Simulation summary

C in Fd-3m, Ca on C's site, neutral | PBEsol (remark: rough, as its electronic state depends on the k-points; the force constants are rough; sensitive to a small gap between the defect's levels) | minimum principal value of the onsite force-constant tensor Φii of the calcium atom 17.5 eV/Å² | on-site force constant of Ca along the intermediate principal axis 28.1 eV/Å² | on-site IFC of Ca (stiffest axis) 57.6 eV/Å²